DFT results

Formula	System	Functional	Remark	Result
amorphous mixed oxide of indium, gallium and zinc in the atomic proportions 1:4:1	Ga atom (neighbours O at 1.82, 1.83, 1.85 and 1.88 Å; nearest metal Zn at 2.76 Å; 3.68 Å from the defect) at interstitial H (charge +1; as a hydroxyl; nearest metals Ga at 2.4 Å, Ga at 2.4 Å, Zn at 2.4 Å, Ga at 2.8 Å and Zn at 3.1 Å)	HSE06 ΔSCF on r2SCAN geometries	not checked against measurements; a learned potential made the glass; without the cell's charged background, about 0.2 eV higher per unit of positive charge	Ga 2p BE shift vs. mean Ga BE of the defect-free film 0.23 eV
amorphous mixed oxide of indium, gallium and zinc in the atomic proportions 1:2:1	metal atom (of those within 4 Å) whose 1s level changes most at interstitial H (charge +1)	r2SCAN ΔSCF	not checked against measurements; a learned potential made the glass; without the cell's charged background, about 0.2 eV higher per unit of positive charge; some sites include a lasting rearrangement of the glass	avg. ΔBE(Ga 2p) (9 Ga sites, vs. mean Ga BE of the defect-free film) 0.19 eV; minimum Ga 2p core-level shift (CLS) across 9 Ga sites, referenced to the mean Ga binding energy in the defect-free film -0.23 eV; E_b(Ga 2p, highest of 9 Ga sites) − E_b(Ga 2p, defect-free film mean) 0.84 eV; mean Ga 2p core-level binding-energy shift over the 5 sites bonded to 4 O (relative to the Ga mean in the defect-free film) 0.18 eV; mean Ga 2p core-level binding-energy shift over the 4 sites bonded to 5 O (relative to the Ga mean in the defect-free film) 0.20 eV; avg. ΔBE(In 3d) (10 In sites, vs. mean In BE of the defect-free film) 0.45 eV
amorphous InGaO_x (In/Ga = 3/1)	Ga atom (with a share of the trapped electrons; neighbours O at 1.84, 1.94 and 1.95 Å; nearest metal Ga at 2.56 Å; 1.67 Å from the defect) at an O vacancy (charge 0; the missing O was bonded to 2 In and 2 Ga; nearest metals Ga at 1.5 Å, Ga at 1.7 Å, In at 2.5 Å, In at 2.7 Å and In at 3.6 Å)	r2SCAN ΔSCF	not checked against measurements; a learned potential made the glass	Ga 2p BE shift vs. mean Ga BE of the defect-free film -0.47 eV
amorphous form of Ga2O3	Ga atom (with a share of the trapped electrons; neighbours O at 1.86, 1.88 and 2.12 Å; nearest metal Ga at 2.37 Å; 1.75 Å from the defect) at an O vacancy with one H 3.0 Å away (charge -1; as H on metal; the missing O was bonded to 3 Ga; the metals nearest to the vacant site are Ga at 1.0 Å, Ga at 1.8 Å, Ga at 2.5 Å, Ga at 3.0 Å and Ga at 3.2 Å)	LAK ΔSCF on r2SCAN geometries	not checked against measurements; a learned potential made the glass; metals trap two of the electrons; includes a lasting rearrangement of the glass; without the cell's charged background, about 0.2 eV higher per unit of positive charge	Ga 2p BE shift vs. mean Ga BE of the defect-free film -0.36 eV
amorphous mixed oxide of indium, gallium and zinc in the atomic proportions 3:2:1	Ga atom (neighbours O at 1.81, 1.81, 1.86 and 1.94 Å; nearest metal Zn at 3.11 Å; 3.5 Å from the defect) at an O vacancy (charge +2; the missing O was bonded to 1 In and 2 Ga; nearest metals In at 1.9 Å, Ga at 2.2 Å, Ga at 2.7 Å, Ga at 3.4 Å and Ga at 3.5 Å)	HSE06 ΔSCF on r2SCAN geometries	not checked against measurements; a learned potential made the glass; includes a lasting rearrangement of the glass; without the cell's charged background, about 0.2 eV higher per unit of positive charge	Ga 2p BE shift vs. mean Ga BE of the defect-free film -0.71 eV
amorphous InGaO_x (In/Ga = 1/2)	Ga atom (neighbours O at 1.82, 1.83, 1.84 and 1.97 Å; nearest metal Ga at 3.07 Å; 2.31 Å from the defect) at interstitial H (charge +1; as a hydroxyl; nearest metals Ga at 2.3 Å, In at 2.6 Å, In at 2.6 Å, Ga at 2.7 Å and Ga at 2.7 Å)	HSE06 ΔSCF on r2SCAN geometries	not checked against measurements; a learned potential made the glass; without the cell's charged background, about 0.2 eV higher per unit of positive charge	Ga 2p BE shift vs. mean Ga BE of the defect-free film 0.15 eV
a-Al2O3/a-InGaZnO4 stack	Ga atom (bonded to 5 O at 1.85 to 2.03 Å; 3.6 Å from the defect's centre; 2.3 Å into the amorphous InGaZnO4 from the interface) at Sn on Ga's site with added H (charge +2; 1.1 Å into the amorphous InGaZnO4 from the interface) in a stack	r2SCAN ΔSCF on HSE06 geometries	atoms' shifts narrowly missed their lab check; one small model of the interface; includes a wider rearrangement of the stack	E_B(Ga 2p, with defect) − E_B(Ga 2p, same atom without defect) 0.57 eV
amorphous In-Ga oxide (In:Ga = 2:1)	Ga atom (neighbours O at 1.90, 1.95, 1.97, 2.00, 2.14 and 2.22 Å; nearest metal Ga at 2.89 Å; 2.63 Å from the defect) at interstitial H (charge +1; as a hydroxyl; nearest metals In at 2.6 Å, Ga at 2.6 Å, In at 2.7 Å, In at 2.8 Å and In at 3.5 Å)	LAK ΔSCF on r2SCAN geometries	not checked against measurements; a learned potential made the glass; without the cell's charged background, about 0.2 eV higher per unit of positive charge	Ga 2p BE shift vs. mean Ga BE of the defect-free film 0.21 eV
GaN capped with SiO2 on its polar surfaces	Ga atom (bonded to 1 H at 1.54 Å and 3 N at 1.96 to 2.01 Å; bonded to the added H; 0.6 Å into the GaN from the interface at the Ga face (0001) of GaN) at an O vacancy with added H (charge -1; 0.9 Å into the amorphous SiO2 from the interface at the Ga face (0001) of GaN) in a stack	PBEsol ΔSCF on HSE06 geometries	atoms' shifts narrowly missed their lab check; one small model of the interface; atoms move off their sites	E_B(Ga 2p, with defect) − E_B(Ga 2p, same atom without defect) -1.50 eV; Ga 2p initial-state shift referenced to the same atom without the defect -1.35 eV; screening part of the defect-induced Ga 2p core-level shift (same atom, with vs. without the defect) -0.15 eV
amorphous mixed oxide of indium, gallium and zinc in the atomic proportions 2:3:1	Ga atom (with a share of the trapped electrons; neighbours O at 1.91, 1.92 and 2.09 Å; nearest metal In at 2.82 Å; 2.26 Å from the defect) at an O vacancy holding one H (charge -1; as H on metal; the missing O was bonded to 1 In, 1 Ga and 1 Zn; nearest metals In at 1.8 Å, Zn at 2.1 Å, Ga at 2.3 Å, In at 3.2 Å and In at 3.3 Å)	HSE06 ΔSCF on r2SCAN geometries	not checked against measurements; a learned potential made the glass; it may ionize in a larger cell; metals trap two of the electrons, and in HSE06 such forms are almost never as stable as charge +1; includes a lasting rearrangement of the glass; without the cell's charged background, about 0.2 eV higher per unit of positive charge	Ga 2p BE shift vs. mean Ga BE of the defect-free film -0.50 eV
amorphous Ga-Zn oxide (Ga:Zn = 5:1)	Ga atom (neighbours O at 1.82, 1.83 and 1.85 Å; H at 1.58 Å; nearest metal Ga at 3.07 Å; 1.58 Å from the defect) at an O vacancy holding one H (charge +1; as H on metal; the missing O was bonded to 3 Ga; nearest metals Ga at 1.9 Å, Ga at 2.0 Å, Ga at 2.1 Å, Ga at 3.0 Å and Ga at 3.5 Å)	HSE06 ΔSCF on r2SCAN geometries	not checked against measurements; a learned potential made the glass; without the cell's charged background, about 0.2 eV higher per unit of positive charge	Ga 2p BE shift vs. mean Ga BE of the defect-free film -0.52 eV
epitaxial Al0.25Ga0.75N constrained to the in-plane lattice of its GaN(0001) substrate	Ga atom (bonded to 3 N at 1.93 Å; 2.0 Å from the defect's centre; 6.2 Å into the GaN from the interface at the Ga face (0001) of GaN) at an N vacancy (charge +1; 6.2 Å into the GaN from the interface at the N face (000-1) of GaN) in a stack	r2SCAN ΔSCF on HSE06 geometries	atoms' shifts narrowly missed their lab check; one small model of the interface; the alloy is an ordered stand-in	E_B(Ga 2p, with defect) − E_B(Ga 2p, same atom without defect) 0.54 eV